ZrIr (Cmcm) / LAK (remark: not checked against measurements) / ρ₀λ product along a (constant mean free path approximation) 9.53 ×10⁻¹⁶ Ω m² / (ρ₀λ)_b, constant mean free path 52.5 ×10⁻¹⁶ Ω m² / ρ₀λ product along c (constant mean free path approximation) 21.1 ×10⁻¹⁶ Ω m² / directionally averaged resistivity–mean free path product, constant-λ approximation 17.5 ×10⁻¹⁶ Ω m²
Pt$_{5}$GaP (P4/mmm, no. 123), DFT-r2SCAN optimised crystal structure / PBEsol (remark: the lattice has imaginary phonons at 295 K in one or more functionals) / ρ₀λ product along a (constant mean free path approximation) 41.2 ×10⁻¹⁶ Ω m² / ρ₀λ product along c (constant mean free path approximation) 31.5 ×10⁻¹⁶ Ω m² / ρλ product (constant mean free path, from the direction-averaged conductivity) 37.3 ×10⁻¹⁶ Ω m²
Ca$_{6}$Ag$_{16}$N (Im$\bar{3}$m, no. 229), DFT-r2SCAN optimised crystal structure / LAK / resistivity–mean free path product, constant-λ approximation 24.9 ×10⁻¹⁶ Ω m²
Y3Rh2Si3 (Cmcm), r2SCAN structure, axes a < b < c / LAK / ρ₀λ product along a (constant mean free path approximation) 19.3 ×10⁻¹⁶ Ω m² / (ρ₀λ)_b, constant mean free path 34.9 ×10⁻¹⁶ Ω m² / ρ₀λ product along c (constant mean free path approximation) 39.4 ×10⁻¹⁶ Ω m² / ρλ product (constant mean free path, from the direction-averaged conductivity) 28.4 ×10⁻¹⁶ Ω m²
ScNi (Pm-3m), r2SCAN structure / HSE06 / resistivity–mean free path product, constant-λ approximation 7.19 ×10⁻¹⁶ Ω m²
ScCuGe (P$\bar{6}$2m, no. 189), DFT-r2SCAN optimised crystal structure / r2SCAN / ρ₀λ product along a (constant mean free path approximation) 82.9 ×10⁻¹⁶ Ω m² / ρ₀λ product along c (constant mean free path approximation) 33.7 ×10⁻¹⁶ Ω m² / ρλ product (constant mean free path, from the direction-averaged conductivity) 55.8 ×10⁻¹⁶ Ω m²
Pt$_{5}$P$_{2}$ (C2/c, no. 15), relaxed using the r2SCAN functional, b the shortest axis and a the longest / r2SCAN / ρλ product (constant mean free path, from the direction-averaged conductivity) 17.7 ×10⁻¹⁶ Ω m²
LuCd$_{2}$ (P6/mmm, no. 191), DFT-r2SCAN optimised crystal structure / HSE06 (remark: the lattice has imaginary phonons at 295 K in one or more functionals) / ρ₀λ product along a (constant mean free path approximation) 13.1 ×10⁻¹⁶ Ω m² / ρ₀λ product along c (constant mean free path approximation) 7.72 ×10⁻¹⁶ Ω m² / ρλ product (constant mean free path, from the direction-averaged conductivity) 10.6 ×10⁻¹⁶ Ω m²
BaPdSi (P2$_{1}$3, no. 198), DFT-r2SCAN optimised crystal structure / HSE06 / resistivity–mean free path product, constant-λ approximation 46.3 ×10⁻¹⁶ Ω m²
rammelsbergite (NiAs2) (Pnnm), r2SCAN structure, axes c < a < b / PBEsol / ρ₀λ product along a (constant mean free path approximation) 15.0 ×10⁻¹⁶ Ω m² / (ρ₀λ)_b, constant mean free path 16.2 ×10⁻¹⁶ Ω m² / ρ₀λ product along c (constant mean free path approximation) 12.8 ×10⁻¹⁶ Ω m² / ρλ product (constant mean free path, from the direction-averaged conductivity) 14.5 ×10⁻¹⁶ Ω m²
ScOsGe (P-62m), r2SCAN structure / LAK / ρ₀λ product along a (constant mean free path approximation) 311 ×10⁻¹⁶ Ω m² / ρ₀λ product along c (constant mean free path approximation) 14.1 ×10⁻¹⁶ Ω m² / ρλ product (constant mean free path, from the direction-averaged conductivity) 38.8 ×10⁻¹⁶ Ω m²
Ca$_{5}$Hg$_{3}$ (I4/mcm, no. 140), DFT-r2SCAN optimised crystal structure / PBEsol / ρ₀λ product along a (constant mean free path approximation) 23.8 ×10⁻¹⁶ Ω m² / ρ₀λ product along c (constant mean free path approximation) 20.5 ×10⁻¹⁶ Ω m² / ρλ product (constant mean free path, from the direction-averaged conductivity) 22.5 ×10⁻¹⁶ Ω m²